## NiPtGe₂ (space group Pmn2₁), +0.5% biaxial strain in the (001) plane
r2SCAN results
a: 3.637 Å
unit-cell parameter b: 5.539 Å
unit cell dimension c: 5.975 Å
mass density: 11.01 g/cc
⟨dNN⟩: 2.427 Å
shortest Ge–neighbor distance in the first coordination shell: 2.413 Å